LiTlPbO4 (Imma) was studied in derived from strained cells' stresses (r²SCAN), where its longitudinal sound velocity equals 4.1 km s⁻¹.